Simulation summary

| Formula | Case | Theory | Remark | Result |
|---|---|---|---|---|
| Si0.5Ge0.5(100)-(2×1), with one H on each dimer atom, then modified (H replaced by F: 6.5 per nm²) | recoil ejection of SiF3 from the surface, COM kick to SiF3 along the outward normal, 1 Si-Ge bond to slab, group's Si at depth 0.98 Å from topmost atom, A_cell = 1.22 nm², T = 0 K | r2SCAN molecular dynamics | not checked against measurements; may be off, as the trajectory didn't conserve energy well; the threshold for a recoil of one of its atoms alone could be quite different | critical recoil energy 3.50 eV; recoil threshold in units of the frozen-atom removal energy 1.24 |
| bare (111) face of copper | reaction Hf(OtBu)4 → C16H35HfO4* + H* (by C-H scission; Hf(OtBu)4 = tetrakis(tert-butoxo)hafnium) at a full inhibitor layer of 3-hexyne (bound by hexyne → C6H9* + ½ H2; 2.7 per nm²), surface cell area 1.48 nm², p = 10 Pa | transition-state theory on r2SCAN+rVV10 | not checked against measurements; the inhibitors move aside, over an unknown barrier; with estimated vibrations | Arrhenius activation energy of the reaction from the adsorbed state at 250 °C 2.32 eV; log₁₀ of the Arrhenius prefactor for the surface reaction starting from the adsorbed state, in s⁻¹, at 250 °C 11.6; base-10 logarithm of the unimolecular rate constant from the adsorbed state in s⁻¹ at 250 °C -10.8; log10 of the reverse rate constant in s⁻¹ at 250 °C 4.0; decadic logarithm of the reaction probability per incident molecule at 250 °C -22.6 |